{"formula": "an In dangling bond (backed by two As and one O) near the interface of Al2O3 on In-terminated InAs(001)", "case": "0.7 Å into the InAs from interface 2, the lower cation-terminated (001) face of InAs against Al2O3, total charge +1, reaction: In-H + H on an anion → bare In + H2", "xc": "HSE06", "remark": "one path at one site in one model; not checked against measurements", "initial state (IS) energy with the zero set at the noninteracting neutral dangling bond, gas-phase H2 and InAs valence-band-edge hole [eV]": -1.28, "relative TS energy (reference: neutral dangling bond alone + H2 gas + hole at Ev of InAs) [eV]": -0.54, "energy of the final configuration relative to an isolated uncharged dangling bond, H2 in vacuum and a hole at the valence-band maximum of InAs [eV]": -0.63}